Zr$_{6}$RuPt (I4/mmm, no. 139) by r2SCAN → density of states at the Fermi energy 1.01 per eV per atom